{"formula": "La2GeI2", "sg": "P-3m1, No. 164", "case": "two-dimensional (2D) nanosheet, 3-layer-thick film", "xc": "HSE06+D3(BJ)", "calculated energy gap [eV]": 0.71}